DFT results

PBEsol on HSE06 geometries predicts that the Al–Al complex (Al_Si–Al_Si) in alpha-quartz SiO2 (charge -1, spin 1/2, about C1 symmetry, nucleus: Si with 4 O at 1.58 to 1.62 Å, 3.47 Å from the atom with the most spin) has a site spin magnetisation (Voronoi-cell integration) of 0.000 electrons.
DD-PBE0 on HSE06 geometries predicts that the Si vacancy in zinc-blende Si0.5Ge0.5 [F-43m] (an ordered alloy, charge +1, spin 1/2, about C3v symmetry, nucleus: Ge with 3 Si at 2.40 to 2.42 Å, 3.78 Å from the atom with the most spin, mean of 3 alike) (remark: sensitive to the k-mesh) has a site spin magnetisation (Voronoi-cell integration) of 0.043 electrons.
r²SCAN on HSE06 geometries gives a vacancy of O next to a vacancy of O in cubic Y2O3 [Ia-3] (charge -1, spin 1/2, about C2 symmetry, nucleus: Y with 4 O at 2.31 to 2.34 Å, with the most spin) a site spin magnetisation (Voronoi-cell integration) of 0.332 electrons.
DD-PBE0 on HSE06 geometries gives Se at a substitutional site in c-Si (charge +1, spin 1/2, about Td symmetry, nucleus: Se with 4 Si at 2.51 to 2.54 Å, part of the defect, 2.51 Å from the atom with the most spin) a site spin magnetisation (Voronoi-cell integration) of 0.033 electrons.